{"formula": "cubic TiMg6O8", "sg": "Fm-3m", "case": "uniaxially strained by +2% along [001]", "xc": "PET-OMAD-S (machine-learned potential)", "remark": "without LO-TO splitting", "highest phonon wavenumber at q = 0 (without LO–TO splitting) [1/cm]": 639}
{"formula": "cubic BiBaK", "sg": "F-43m", "xc": "PET-MAD-S 1.6+D3(BJ) (machine-learned potential)", "remark": "without LO-TO splitting", "highest phonon wavenumber at q = 0 (without LO–TO splitting) [1/cm]": 115}
{"formula": "tetragonal ordered MgZr0.5Ti0.5Pt2Bi2", "sg": "I-4", "xc": "SevenNet-l3i5 (machine-learned potential)", "remark": "without LO-TO splitting", "highest phonon wavenumber at q = 0 (without LO–TO splitting) [1/cm]": 200}
{"formula": "tetragonal Ni4PdPt3", "sg": "P4mm", "xc": "PET-OMat-S (machine-learned potential)", "remark": "without LO-TO splitting", "highest phonon wavenumber at q = 0 (without LO–TO splitting) [1/cm]": 251}
{"formula": "Pd4Tl3", "sg": "R-3", "xc": "PET-OMAD-S (machine-learned potential)", "remark": "without LO-TO splitting", "highest phonon wavenumber at q = 0 (without LO–TO splitting) [1/cm]": 191}
{"formula": "Cu2NiSn", "sg": "P4/mmm", "xc": "AM05", "remark": "without LO-TO splitting", "highest phonon wavenumber at q = 0 (without LO–TO splitting) [1/cm]": 229}
{"formula": "hexagonal GaZnU", "sg": "P6_3/mmc", "xc": "SevenNet-0 (machine-learned potential)", "remark": "without LO-TO splitting", "highest phonon wavenumber at q = 0 (without LO–TO splitting) [1/cm]": 174}
{"formula": "orthorhombic ordered Na0.75Li0.25S", "sg": "Amm2", "xc": "DFT (PBEsol)", "remark": "without LO-TO splitting", "highest phonon wavenumber at q = 0 (without LO–TO splitting) [1/cm]": 476}